DFT results

crystal & case & method & remark & total electron-impact ionization cross section at 8 eV [Å²] & total electron-impact ionization cross section at 10 eV [Å²] & total electron-impact ionization cross section at 12 eV [Å²] & total electron-impact ionization cross section at 15 eV [Å²] & total electron-impact ionization cross section at 20 eV [Å²] & total electron-impact ionization cross section at 30 eV [Å²] \\
\hline
gaseous SiEt & name: ethylsilicon & binary-encounter-Bethe (BEB) theory on Hartree-Fock orbitals with an ωB97M-V threshold & not checked against measurements & 0.337 & 0.946 & 1.74 & 2.88 & 5.08 & 7.89 \\